Computed values

Within r2SCAN, CaSe2O5 in C2/c is found to have an enthalpy of formation of -1.56 eV/atom.